Computed values

Within DFT-r2SCAN, InAlNSb (P3m1) is found to have a calculated energy band gap of 0.00 eV.

Within MS1, the (100) surface of CdSn4Te5 (I4/m) (14.8 Å film) is found to have a calculated energy band gap of 0.00 eV.